DFT results

We ran DFT-PBEsol on the neutral manganese vacancy (VMn) (11-fold site) in CaMn6As4 (P-6m2) (33-atom cell) (remark: not the ground state) and found that its density of states within about 0.4 eV of the Fermi energy is 0.753 states/eV per atom, its DOS spin polarization near EF is -23.50 %, its net μ_spin per cell is 34.82 μB and its highest spin moment of any atom is 2.361 μB. When As substituting for Sb in Ti2SbS (R3m) (1 in 16) is calculated with v2-sregTM, the density of states within about 0.4 eV of the Fermi energy is 0.711 states/eV per atom. When a copper-on-zinc substitution (CuZn) in CaZnGe (P63/mmc) (1 in 8) is calculated with vdW-DF3-opt1, the density of states within about 0.4 eV of the Fermi energy is 0.246 states/eV per atom. When HfTiVSi2Ge (Pmmn) is calculated with DFT-PBEsol, the density of states within about 0.4 eV of the Fermi energy is 0.697 states/eV per atom and the highest Γ-point phonon frequency of the simulation cell is 383.8 cm-1. When a neutral interstitial carbon atom (C(i)) in ZrPd14Au (P4/mmm) (32-atom cell) is calculated with r2SCAN+SOC, the density of states within about 0.4 eV of the Fermi energy is 0.882 states/eV per atom. We ran DFT-PBEsol on a fluorine-on-oxygen substitution (FO) (site 2 of 3) in Ba2SrTaO6 (P21/c) (1 in 24) and found that its density of states within about 0.4 eV of the Fermi energy is 0.845 states/eV per atom. We ran hybrid DFT (HSE06) on a zinc-on-indium substitution (ZnIn) (5-fold site) in BaIrPdIn2 (Cmme) (1 in 12) and found that its density of states within about 0.4 eV of the Fermi energy is 0.428 states/eV per atom. When an aluminum-on-palladium substitution (AlPd) (11-fold site) in Fe2P-type dipalladium silicide (5.56% Al) is calculated with hybrid DFT (HSE06), the density of states within about 0.4 eV of the Fermi energy is 0.156 states/eV per atom. When Y6P5As (C2/m) is calculated with hybrid DFT (HSE06), the density of states within about 0.4 eV of the Fermi energy is 0.062 states/eV per atom. When a neutral interstitial hydrogen atom (H(i)) in La2RhAl4Ge2 (C2/m) (36-atom cell) is calculated with DFT (r2SCAN), the density of states within about 0.4 eV of the Fermi energy is 0.371 states/eV per atom. We ran HSEsol on Ca2MgZn3 (R-3m) and found that its density of states within about 0.4 eV of the Fermi energy is 0.482 states/eV per atom. When a neutral Al-on-Ti antisite (16-fold site) in Ti6Al7 (R-3m) (52-atom cell) is calculated with DFT (r2SCAN), the density of states within about 0.4 eV of the Fermi energy is 0.577 states/eV per atom. We ran r2SCAN+SOC on TiAg2F8 (P-3m1) and found that its density of states within about 0.4 eV of the Fermi energy is 0.149 states/eV per atom. When the neutral hafnium vacancy (VHf) in Hf2CSb (P63/mmc) (32-atom cell) is calculated with SCAN, the density of states within about 0.4 eV of the Fermi energy is 0.427 states/eV per atom. When tetragonal calcium disilicide is calculated with r2SCAN+D3(BJ)-ATM, the density of states within about 0.4 eV of the Fermi energy is 0.260 states/eV per atom. We ran DFT-PBEsol on the neutral germanium vacancy (VGe) in Zr3Ti3Ge2Si (P31m) (27-atom cell) and found that its density of states within about 0.4 eV of the Fermi energy is 0.777 states/eV per atom. When Sr2Cu3ZnSn4 (C222) is calculated with r2SCAN+SOC, the density of states within about 0.4 eV of the Fermi energy is 0.333 states/eV per atom. We ran AM05 on a palladium-on-indium substitution (PdIn) in antiperovskite Sc3InN (25% Pd) and found that its density of states within about 0.4 eV of the Fermi energy is 0.571 states/eV per atom. When SrAsF (Cmcm) is calculated with r2SCAN+D3(BJ), the density of states within about 0.4 eV of the Fermi energy is 0.155 states/eV per atom. We ran hybrid DFT (HSE06) on the neutral carbon vacancy (VC) in Y4C2Te (P21/m) (28-atom cell) and found that its density of states within about 0.4 eV of the Fermi energy is 0.447 states/eV per atom. When HfTaTi2Se8 (Cm) is calculated with rVV10, the density of states within about 0.4 eV of the Fermi energy is 0.436 states/eV per atom. When a neutral Pt vacancy in Co3Pt (I4/mmm) (32-atom cell) is calculated with hybrid DFT (HSE06) (remark: doubtful: the cells may be in different spin or electronic states, so their differences needn't come from the stated change), the density of states within about 0.4 eV of the Fermi energy is 0.267 states/eV per atom, the DOS spin polarization near EF is -29.01 %, the net μ_spin per cell is 52.08 μB and the highest spin moment of any atom is 2.278 μB. We ran hybrid DFT (HSE06) on BaCaLa (P4/nmm) and found that its density of states within about 0.4 eV of the Fermi energy is 1.168 states/eV per atom. When Ti4Zn (I4/mmm) is calculated with OFR2, the density of states within about 0.4 eV of the Fermi energy is 1.212 states/eV per atom. When NpCuPO (P4/nmm) is calculated with DFT (r2SCAN), the density of states within about 0.4 eV of the Fermi energy is 0.493 states/eV per atom, the DOS spin polarization near EF is 87.78 % and the highest spin moment of any atom is 3.165 μB. We ran HISS+SOC on Ti2PSb (P63/mmc) and found that its density of states within about 0.4 eV of the Fermi energy is 0.282 states/eV per atom. We ran r2SCAN+rVV10 on a chromium-on-molybdenum substitution (CrMo) (site 4 of 5) in TiNbMo5 (Fmm2) (5% Cr) and found that its density of states within about 0.4 eV of the Fermi energy is 0.784 states/eV per atom. We ran DFT (r2SCAN) on a cobalt-on-hafnium substitution (CoHf) in rocksalt hafnium(III) nitride (1 in 16) (remark: doubtful: a missing or small moment may come from starting with too little spin, or none) and found that its density of states within about 0.4 eV of the Fermi energy is 0.429 states/eV per atom. We ran BEEF-vdW on a tin-on-aluminum substitution (SnAl) in Ag5Al (Cm) (1 in 6) and found that its density of states within about 0.4 eV of the Fermi energy is 0.265 states/eV per atom. We ran DFT (LDA) on a germanium-on-carbon substitution (GeC) in Zr3AlC2 MAX phase (6.25% Ge) and found that its density of states within about 0.4 eV of the Fermi energy is 0.322 states/eV per atom. When Ti4Al (C2/c) is calculated with mBEEF (remark: doubtful: the average over energy may be far from the value at the Fermi level itself, and can even change the other way), the density of states within about 0.4 eV of the Fermi energy is 1.236 states/eV per atom. We ran DFT-PBEsol on a selenium-on-cadmium substitution (SeCd) in cadmium monoxide (Fm-3m) (1 in 16) and found that its density of states within about 0.4 eV of the Fermi energy is 0.069 states/eV per atom.